Computed values

| crystal | space group | functional | E_form [eV atom⁻¹] |
|---|---|---|---|
| NaOCN | Pnma, no. 62 | r2SCAN | -1.05 |
| Zn6Bi | P-3, no. 147 | r2SCAN | 0.03 |
| GaPSeS3 | P2_1/c, no. 14 | r²SCAN+rVV10 | -0.46 |
| Ba4Hf3TiO12 | Im-3m | r2SCAN | -3.58 |
| AlPBr5Cl3 | R3, no. 146 | r²SCAN+D4 | -0.92 |
| CsBa2H2I3 | P4mm, no. 99 | r2SCAN | -1.48 |
| KTl3Ca4F12 | Pm, no. 6 | r2SCAN | -3.39 |
| HfTi2Se2S4 | Cm, no. 8 | r²SCAN+D4 | -1.53 |